* hydroxylated α-cristobalite SiO2(101) (single silanols, 4.9 OH/nm²), band of the O-H stretch of weakly hydrogen-bonded OH bonded to Si (the higher in wavenumber of 2 such; 2 modes per cell) at the reacting site before the step O-H* + HfCp2Me2 → O-Hf(C5H5)2Me* + CH4, A_cell = 1.6 nm²: DFT (PBEsol) (remark: such values missed their lab check in r2SCAN+rVV10) intensity-weighted band centre (harmonic) 3587 1/cm